First-principles data

According to r2SCAN+rVV10, TlRb₃Cs₂Br₆ (space group C2/m, no. 12) has a number of 6p electrons per thallium atom in filled states of 0.8, a number of 4p electrons per bromine atom in filled states of 5.7 and a centre of gravity of the occupied Br 4p states with respect to the top of the valence band of -0.89 eV.
According to DFT-r2SCAN, MgPd2Ga2 (space group P4/mbm) has a number of 4d electrons per palladium atom in filled states of 9.3, a Pd 4d-band center vs. EF (occupied states) of -3.85 eV, a number of 4s electrons per gallium atom in filled states of 1.1, a Ga 4s-band center vs. EF (occupied states) of -7.67 eV, a number of 4p electrons per gallium atom in filled states of 2.5 and a Ga 4p-band center vs. EF (occupied states) of -3.94 eV.
According to DFT-r2SCAN, La4PdSn8 (space group Pmm2) has a number of 5s electrons per tin atom in filled states of 1.4, a Sn 5s-band center vs. EF (occupied states) of -7.02 eV, a number of 5p electrons per tin atom in filled states of 2.6 and a Sn 5p-band center vs. EF (occupied states) of -2.10 eV.
According to DFT-r2SCAN, Mg₂CaBa₂ (space group P2₁/m, no. 11) has a number of 5p electrons per barium atom in filled states of 6.0 and a Ba 5p-band center vs. EF (occupied states) of -14.49 eV.
At the DFT-r2SCAN level, BaMg2CoH8 (space group P-3m1) shows a number of 5p electrons per barium atom in filled states of 6.0, a Ba 5p-band center vs. EF (occupied states) of -14.34 eV, a number of 3d electrons per cobalt atom in filled states of 8.1, a Co 3d-band center vs. EF (occupied states) of -3.76 eV, a number of 1s electrons per hydrogen atom in filled states of 1.5 and a H 1s-band center vs. EF (occupied states) of -5.70 eV.
According to r2SCAN+rVV10, GdLiK₂Cl₆ (space group Fm-3m, no. 225) has a number of 3p electrons per potassium atom in filled states of 6.0, a centre of gravity of the occupied K 3p states with respect to the top of the valence band of -11.79 eV, a number of 5d electrons per gadolinium atom in filled states of 1.8, a number of 4f electrons per gadolinium atom in filled states of 7.1, a centre of gravity of the occupied Gd 4f states with respect to the top of the valence band of -2.77 eV and a number of 3p electrons per chlorine atom in filled states of 5.6.
According to DFT-r2SCAN, SnZn₃Ti₄ (space group Pmma, no. 51) has a number of 3d electrons per titanium atom in filled states of 3.1, a Ti 3d-band center vs. EF (occupied states) of -1.64 eV, a number of 3d electrons per zinc atom in filled states of 9.9, a Zn 3d-band center vs. EF (occupied states) of -7.43 eV, a number of 5s electrons per tin atom in filled states of 1.4 and a Sn 5s-band center vs. EF (occupied states) of -8.49 eV.
According to DFT-r2SCAN, RhNiMo₂ (space group Pmmn, no. 59) has a number of 4d electrons per molybdenum atom in filled states of 5.2, a Mo 4d-band center vs. EF (occupied states) of -2.72 eV, a number of 3d electrons per nickel atom in filled states of 8.7, a Ni 3d-band center vs. EF (occupied states) of -2.20 eV, a number of 4d electrons per rhodium atom in filled states of 8.1 and a Rh 4d-band center vs. EF (occupied states) of -3.42 eV.
According to r2SCAN+rVV10, NiTa₂Te₆ (space group C2/m, no. 12) has a number of 5p electrons per tellurium atom in filled states of 4.2 and a Te 5p-band center vs. EF (occupied states) of -3.10 eV.
According to DFT-r2SCAN, Tl₂PdRhLi₄ (space group P-4m2, no. 115) has a number of 4d electrons per rhodium atom in filled states of 8.6, a Rh 4d-band center vs. EF (occupied states) of -1.84 eV, a number of 4d electrons per palladium atom in filled states of 9.5, a Pd 4d-band center vs. EF (occupied states) of -2.85 eV, a number of 6s electrons per thallium atom in filled states of 1.4 and a Tl 6s-band center vs. EF (occupied states) of -7.21 eV.
At the DFT-r2SCAN level, MnTlTeO₆ (space group P312, no. 149) shows a number of 5s electrons per tellurium atom in filled states of 0.7, a Te 5s-band center vs. EF (occupied states) of -11.11 eV, a number of 5p electrons per tellurium atom in filled states of 1.2, a Te 5p-band center vs. EF (occupied states) of -7.05 eV, a number of 2p electrons per oxygen atom in filled states of 4.9 and an O 2p-band center vs. EF (occupied states) of -4.40 eV.
At the DFT-r2SCAN level, Ca6Ag5Al (space group Immm) shows a number of 4d electrons per silver atom in filled states of 9.9, an Ag 4d-band center vs. EF (occupied states) of -4.97 eV, a number of 3p electrons per aluminum atom in filled states of 3.4 and an Al 3p-band center vs. EF (occupied states) of -1.22 eV.
According to DFT-r2SCAN, Nb₂Ta₂Hf (space group R-3m, no. 166) has a number of 5d electrons per hafnium atom in filled states of 3.0, a Hf 5d-band center vs. EF (occupied states) of -1.67 eV, a number of 5d electrons per tantalum atom in filled states of 3.9, a Ta 5d-band center vs. EF (occupied states) of -1.62 eV, a number of 4d electrons per niobium atom in filled states of 4.4 and a Nb 4d-band center vs. EF (occupied states) of -1.58 eV.
According to r2SCAN+rVV10, CaIn2Bi2 (space group I4/mmm) has a number of 5s electrons per indium atom in filled states of 1.3, an In 5s-band center vs. EF (occupied states) of -4.85 eV, a number of 5p electrons per indium atom in filled states of 1.7, a number of 6s electrons per bismuth atom in filled states of 1.8, a Bi 6s-band center vs. EF (occupied states) of -10.65 eV and a number of 6p electrons per bismuth atom in filled states of 3.7.
At the r2SCAN+rVV10 level, BaSiS₃ (space group C2/c, no. 15) shows a number of 5p electrons per barium atom in filled states of 6.0, a centre of gravity of the occupied Ba 5p states with respect to the top of the valence band of -11.75 eV, a number of 3p electrons per silicon atom in filled states of 2.2, a number of 3p electrons per sulfur atom in filled states of 4.9 and a centre of gravity of the occupied S 3p states with respect to the top of the valence band of -1.92 eV.
According to r2SCAN+U, CsRbCuF4 (space group Cmcm) has a number of 2p electrons per fluorine atom in filled states of 5.8 and a centre of gravity of the occupied F 2p states with respect to the top of the valence band of -2.86 eV.
According to r2SCAN+U, Ni₁₅O₂₈ (space group P1, no. 1) has a number of 3d electrons per nickel atom in filled states of 8.0, a centre of gravity of the occupied Ni 3d states with respect to the top of the valence band of -4.22 eV, a number of 2p electrons per oxygen atom in filled states of 4.8 and a centre of gravity of the occupied O 2p states with respect to the top of the valence band of -3.79 eV.
According to DFT-r2SCAN, InTa₄C₂S (space group P-6m2, no. 187) has a number of 5d electrons per tantalum atom in filled states of 4.0, a Ta 5d-band center vs. EF (occupied states) of -4.04 eV, a number of 5s electrons per indium atom in filled states of 1.1, an In 5s-band center vs. EF (occupied states) of -6.31 eV, a number of 5p electrons per indium atom in filled states of 2.2 and an In 5p-band center vs. EF (occupied states) of -3.63 eV.
At the r2SCAN+rVV10 level, In₂LiKI₈ (space group P-3, no. 147) shows a number of 3p electrons per potassium atom in filled states of 6.0, a centre of gravity of the occupied K 3p states with respect to the top of the valence band of -13.46 eV, a number of 5s electrons per indium atom in filled states of 1.0, a centre of gravity of the occupied In 5s states with respect to the top of the valence band of -5.69 eV, a number of 5p electrons per indium atom in filled states of 1.6 and a number of 5p electrons per iodine atom in filled states of 5.3.
At the r2SCAN+rVV10 level, CdC2O4·3H2O (space group P-1) shows a number of 4d electrons per cadmium atom in filled states of 10, a centre of gravity of the occupied Cd 4d states with respect to the top of the valence band of -5.69 eV, a number of 1s electrons per hydrogen atom in filled states of 0.4, a centre of gravity of the occupied H 1s states with respect to the top of the valence band of -6.72 eV, a number of 2p electrons per carbon atom in filled states of 1.9 and a centre of gravity of the occupied C 2p states with respect to the top of the valence band of -6.19 eV.
At the DFT-r2SCAN level, Sr3Pd2Ag2Ge4 (space group Immm) shows a number of 4p electrons per germanium atom in filled states of 3.4 and a Ge 4p-band center vs. EF (occupied states) of -2.61 eV.
According to DFT-r2SCAN, AgPt₄ (space group I4/mmm, no. 139) has a number of 5d electrons per platinum atom in filled states of 9.0, a Pt 5d-band center vs. EF (occupied states) of -3.19 eV, a number of 4d electrons per silver atom in filled states of 9.8 and an Ag 4d-band center vs. EF (occupied states) of -4.33 eV.
At the DFT-r2SCAN level, Ag₃KS₂ (space group Fd-3m, no. 227) shows a number of 3p electrons per potassium atom in filled states of 6.0, a centre of gravity of the occupied K 3p states with respect to the top of the valence band of -13.21 eV, a number of 4d electrons per silver atom in filled states of 9.8, a centre of gravity of the occupied Ag 4d states with respect to the top of the valence band of -3.53 eV, a number of 3p electrons per sulfur atom in filled states of 5.0 and a centre of gravity of the occupied S 3p states with respect to the top of the valence band of -2.33 eV.
At the r2SCAN+rVV10 level, CsPuGeSe3 (space group P21/m) shows a number of 5p electrons per cesium atom in filled states of 6.0, a centre of gravity of the occupied Cs 5p states with respect to the top of the valence band of -9.10 eV, a number of 6d electrons per plutonium atom in filled states of 2.0, a number of 5f electrons per plutonium atom in filled states of 5.3, a centre of gravity of the occupied Pu 5f states with respect to the top of the valence band of -0.70 eV and a number of 4s electrons per germanium atom in filled states of 1.7.
According to r2SCAN+rVV10, ZrTl₂Se₃ (space group P2₁/m, no. 11) has a number of 6s electrons per thallium atom in filled states of 1.9, a centre of gravity of the occupied Tl 6s states with respect to the top of the valence band of -5.03 eV, a number of 6p electrons per thallium atom in filled states of 1.0, a number of 4d electrons per zirconium atom in filled states of 2.6, a number of 4p electrons per selenium atom in filled states of 4.6 and a centre of gravity of the occupied Se 4p states with respect to the top of the valence band of -2.84 eV.
At the DFT-r2SCAN level, Ti2Ni9Pd (space group P4/mmm) shows a number of 3d electrons per titanium atom in filled states of 3.0, a Ti 3d-band center vs. EF (occupied states) of -2.79 eV, a number of 3d electrons per nickel atom in filled states of 8.8, a Ni 3d-band center vs. EF (occupied states) of -2.06 eV, a number of 4d electrons per palladium atom in filled states of 9.4 and a Pd 4d-band center vs. EF (occupied states) of -3.40 eV.
At the DFT-r2SCAN level, GaAu₆Ba₂Si₂ (space group R-3m, no. 166) shows a number of 4p electrons per gallium atom in filled states of 2.4, a Ga 4p-band center vs. EF (occupied states) of -4.16 eV, a number of 3p electrons per silicon atom in filled states of 3.2 and a Si 3p-band center vs. EF (occupied states) of -3.67 eV.
According to DFT-r2SCAN, GaPd₂Tb (space group Pnma, no. 62) has a number of 4p electrons per gallium atom in filled states of 2.3 and a Ga 4p-band center vs. EF (occupied states) of -2.91 eV.
At the DFT-r2SCAN level, half-Heusler BiPtDy shows a number of 5d electrons per dysprosium atom in filled states of 2.1, a Dy 5d-band center vs. EF (occupied states) of -3.01 eV, a number of 5d electrons per platinum atom in filled states of 9.0, a Pt 5d-band center vs. EF (occupied states) of -3.80 eV, a number of 6s electrons per bismuth atom in filled states of 1.7 and a Bi 6s-band center vs. EF (occupied states) of -11.79 eV.
According to DFT-r2SCAN, CoLa₃Ca (space group Pm-3m, no. 221) has a number of 5d electrons per lanthanum atom in filled states of 2.4, a La 5d-band center vs. EF (occupied states) of -1.34 eV, a number of 4f electrons per lanthanum atom in filled states of 0.1, a La 4f-band center vs. EF (occupied states) of -1.18 eV, a number of 3d electrons per cobalt atom in filled states of 7.9 and a Co 3d-band center vs. EF (occupied states) of -2.03 eV.
According to r2SCAN+rVV10, C₆H₉Cl₃O (space group P2₁/c, no. 14) has a number of 3p electrons per chlorine atom in filled states of 5.1 and a centre of gravity of the occupied Cl 3p states with respect to the top of the valence band of -3.15 eV.
According to DFT-r2SCAN, Ce₂CmN₃ (space group Immm, no. 71) has a number of 5d electrons per cerium atom in filled states of 1.6, a Ce 5d-band center vs. EF (occupied states) of -2.83 eV, a number of 4f electrons per cerium atom in filled states of 1.0, a Ce 4f-band center vs. EF (occupied states) of -0.94 eV, a per-atom curium 6d orbital population (occupied states) of 1.5 and a centre of gravity of the filled curium 6d states with respect to the Fermi energy of -2.72 eV.